DFT results

Within r2SCAN+U, MgCrV(PO4)2F2 (P1, #1) is found to have a depth of the other spin channel's band edge below the valence band maximum of 1.39 eV and an opposite-spin conduction band edge above the CBM of 1.29 eV.

KCeMgBr6 (P-31c) was studied in r2SCAN+U, where its depth of the other spin channel's band edge below the valence band maximum equals 1.40 eV and its opposite-spin conduction band edge above the CBM equals 0.84 eV.